First-principles data

Calculations on a (001) film of Cr3Co (~8 Å thick ({110} of the parent cubic lattice), outermost Co replaced by Cu) with vdW-DF2 (remark: doubtful) yield an electronic DOS in a window of about ±0.2 eV centered on the Fermi energy of 1.120 states/eV per atom, a spin polarisation near the Fermi level of 28.92 % and a largest local magnetic moment (spin contribution) of 1.789 μB. Calculations on the ordered Na0.5Li0.5BeP(11-20) surface in P-3m1 (slab thickness = 3.6 Å) with MACE-MPA-0+D3(BJ) (machine-learned potential) yield a surface formation energy of 0.94 J m-2. Calculations on O_N in Zr4AlN2 in Cmcm (substitution level 1/8) with DFT (LDA) (remark: doubtful: it includes the strain energy of another functional's geometry) yield an energy of substitution of -1.39 eV. Calculations on ScTe4 in P4/mcc with DFT (r2SCAN) yield an electronic DOS in a window of about ±0.2 eV centered on the Fermi energy of 0.324 states/eV per atom. With PBEsol+SOC, we obtain for the (001) surface of K2UO4 in I4/mmm (13.2 Å film) (remark: doubtful: it includes the strain energy of another functional's geometry) a surface formation energy of 0.21 J m-2. With DFT (r2SCAN), we obtain for Ag5Al in Pmmn a lattice parameter along the a axis of 4.129 Å, a unit cell dimension b of 8.619 Å and a lattice constant c of 5.693 Å. Calculations on the Ca3RhCu(001) surface in Pmmn (slab thickness = 6.5 Å) with r2SCAN+SOC yield a WF of 3.34 eV. Calculations on neutral V_Ga (site 2 of 3) in InGa5AsSb5 in P2 (24-site supercell, all Δμ = 0 relative to the elemental phases) with OFR2 (remark: doubtful: it includes the strain energy of another functional's geometry) yield a formation energy E_f of 2.15 eV.